Computed values

## bare TiN(100), reaction MoCl5 → MoCl4* + Cl* at a full inhibitor layer of iodoethane (bound by EtI → C2H5* + I*; 1.7 per nm²), 1.78 nm² cell
r2SCAN+rVV10 results
remark: its electronic state is in doubt; the inhibitors move aside, over an unknown barrier
d(Mo–Cl) of the reacting pair at the TS: 3.38 angstrom
d(Cl–Ti) of the reacting pair at the TS: 2.73 angstrom

## amorphous HfO₂ surface bearing 6.7 OH groups per nm², HfCl4 adsorbed on a full inhibitor layer of butylamine (bound by BuNH2 + OH* → C4H10N* + H2O; 4.2 per nm²), simulation cell cross-section 1.19 nm²
transition-state theory on HSE06-D3(BJ)//r2SCAN+rVV10 results
remark: not checked against measurements; it binds more strongly between the inhibitors; one patch of a glass that a learned potential made; rates may be too high at low temperature; with estimated vibrations
Arrhenius desorption activation energy of the intact molecule at 250 °C: 0.91 eV
log10 k_des (k_des in s⁻¹) for desorption of the intact molecule at 150 °C: 7.4
log10 k_des (k_des in s⁻¹) for desorption of the intact molecule at 250 °C: 9.4
log10 k_des (k_des in s⁻¹) for desorption of the intact molecule at 350 °C: 10.8

## pristine W(110), reaction AlMe3 → AlMe2* + Me* (AlMe3 = trimethylaluminium) at a full inhibitor layer of aniline (bound by aniline → C6H6N* + ½ H2; 2.7 per nm²), less one molecule per cell,, lateral cell area 1.48 nm², under 10 Pa of gas
transition-state theory on optB88-vdW//r2SCAN+rVV10 results
remark: not checked against measurements; with estimated vibrations
Arrhenius activation energy for reaction from the adsorbed state (250 °C): 0.15 eV
log k (base 10, k in s⁻¹) for the surface reaction from the adsorbed state at 250 °C: 11.7
log10 of the reverse rate constant in s⁻¹ at 250 °C: 10.6
log10(forward TOF / s⁻¹) at 250 °C, without the back reaction: 4.4

## amorphous SiO₂ surface bearing 4.1 OH groups per nm², reaction O-[C3H9Si]* + Y(MeCp)3 → O-Y(MeCp)2* + [C3H9Si]MeCp (Y(MeCp)3 = tris(methylcyclopentadienyl)yttrium) at a full inhibitor layer of (dimethylamino)trimethylsilane (bound by SiMe3(NMe2) + H* → SiC3H9* + C2H7N; 2.8 per nm²), less one molecule per cell,, lateral cell area 1.45 nm², under 10 Pa of gas
transition-state theory on ωB97M-V//r2SCAN+rVV10 results
remark: not checked against measurements; a higher saddle may lie on the way; from a constrained structure, not a true saddle; one patch of a glass that a learned potential made; the slab has a lower form; with estimated vibrations
log10(r_net / s⁻¹) per site at 150 °C, competing reactions neglected: -32.2
log10(r_net / s⁻¹) per site at 250 °C, competing reactions neglected: -26.7
log10(r_net / s⁻¹) per site at 350 °C, competing reactions neglected: -22.9

## pristine Cu(111), reaction Ru(EtCp)2 → C14H17Ru* + H* (by C-H scission; Ru(EtCp)2 = bis(ethylcyclopentadienyl)ruthenium) at a full inhibitor layer of (dimethylamino)dimethyl(octyl)silane (bound by SiMe2(nOct)(NMe2) → SiC12H28N* + ½ H2; 1.3 per nm²), simulation cell cross-section 1.48 nm²
r2SCAN+rVV10 results
remark: not checked against measurements; the inhibitors move aside, over an unknown barrier
reaction energy to the adsorbed products, relative to the separated reactants: -0.06 eV

## pristine Ru(0001), reaction [C5H14NSi]* + HfCp(NMe2)3 → NMe2* + [C5H14NSi]Hf(C5H5)(NMe2)2* (HfCp(NMe2)3 = (cyclopentadienyl)tris(dimethylamido)hafnium) at a full inhibitor layer of (dimethylamino)trimethylsilane (bound by SiMe3(NMe2) → SiC5H14N* + ½ H2; 1.9 per nm²), lateral cell area 1.57 nm², under 10 Pa of gas
transition-state theory on r2SCAN+rVV10 results
remark: not checked against measurements; from a constrained structure, not a true saddle; with estimated vibrations
log k (base 10, k in s⁻¹) for the surface reaction from the adsorbed state at 250 °C: -20.6

## a-Al₂O₃ with 7.2 F/nm², reaction [C6H7N]* + HfCl4 → [C6H7N]·HfCl4 at a full inhibitor layer of aniline (bound by aniline → aniline*; 0.9 per nm²), simulation cell cross-section 1.11 nm²
HSE06-D3(BJ)//r2SCAN+rVV10 results
remark: not checked against measurements; one patch of a glass that a learned potential made; the slab has a lower form
ΔE_rxn (separated reactants → separated products): 1.24 eV

## pristine Ta(110), MoF6 adsorbed, simulation cell cross-section 1.23 nm²
transition-state theory on optB88-vdW//r2SCAN+rVV10 results
remark: not checked against measurements; the adsorbed molecule has a nearly broken bond
Arrhenius desorption activation energy of the intact molecule at 250 °C: 3.33 eV
log10 k_des (k_des in s⁻¹) for desorption of the intact molecule at 150 °C: -24.2
log10 k_des (k_des in s⁻¹) for desorption of the intact molecule at 250 °C: -16.6
log10 k_des (k_des in s⁻¹) for desorption of the intact molecule at 350 °C: -11.4
log10 k_des (k_des in s⁻¹) for desorption of the intact molecule at 450 °C: -7.8

## uncovered cubic TaN(100) in a distorted form, MoO2Cl2 adsorbed on a full inhibitor layer of bis(dimethylamino)dimethylsilane (bound by SiMe2(NMe2)2 → SiC4H12N* + C2H6N*; 1.3 per nm²), simulation cell cross-section 1.54 nm²
r2SCAN+rVV10 results
remark: its electronic state is in doubt; the ideal slab's distortion is peculiar to this cell
closest approach of the molecule's O to any surface Ta atom: 1.92 angstrom
closest approach of the molecule's Mo to any surface N atom: 1.90 angstrom
precursor Mo height above the top non-hydrogen atom of the undisturbed layer: -1.4 angstrom
total Bader charge of the adsorbed molecule: -1.64 e

## (2×1)-reconstructed Si(100) with each dimer capped by one NH₂ and one H (NH₂ groups all on the same side of the row), reaction N-H* + Hf(MeCp)2Me(OMe) → N-Hf(MeCp)2Me* + MeOH (Hf(MeCp)2Me(OMe) = methoxo(methyl)bis(methylcyclopentadienyl)hafnium), simulation cell cross-section 1.18 nm²
optB88-vdW//r2SCAN+rVV10 results
remark: not checked against measurements
reaction energy to the adsorbed products, relative to the separated reactants: -0.29 eV
ΔE_rxn (separated reactants → separated products): 0.23 eV
ΔE_r for non-interacting reactants going to non-interacting products, with the surface annealed: 0.00 eV
energy cost of desorbing the volatile by-product: 0.52 eV

## amorphous WO₃ surface bearing 4.1 OH groups per square nanometer, a model of the native oxide on W metal, reaction O-[C5H13O2Si]* + MoO2Cl2 → O-MoO2Cl* + [C5H13O2Si]Cl at a full inhibitor layer of trimethoxy(propyl)silane (bound by Si(nPr)(OMe)3 + H* → SiC5H13O2* + CH4O; 2.0 per nm²), simulation cell cross-section 1.46 nm²
r2SCAN+rVV10 results
remark: an unconfirmed saddle; one patch of a glass that a learned potential made
Bader charge on the reacting O atom in the transition state: -1.16 e
Bader charge on the reacting Si atom in the transition state: 3.19 e
Bader charge on the reacting Mo atom in the transition state: 2.60 e
Bader charge on the reacting Cl atom in the transition state: -0.58 e

## pristine C54-TiSi₂(001), reaction Ru(C6H6)(chd) → Ru(C6H6)* + chd* (Ru(C6H6)(chd) = (benzene)(1,3-cyclohexadiene)ruthenium), simulation cell cross-section 1.57 nm²
optB88-vdW//r2SCAN+rVV10 results
remark: not checked against measurements; the slab has a lower form
reaction energy to the adsorbed products, relative to the separated reactants: -4.18 eV

## Cl- and NH-capped β-Si₃N₄(0001) (6.0 and 6.0 sites/nm², respectively), tetrakis(ethylmethylamido)hafnium adsorbed, simulation cell cross-section 1.50 nm²
transition-state theory on ωB97M-V//r2SCAN+rVV10 results
remark: not checked against measurements
log10 k_des (k_des in s⁻¹) for desorption of the intact molecule at 150 °C: 10.7
log10 k_des (k_des in s⁻¹) for desorption of the intact molecule at 250 °C: 12.2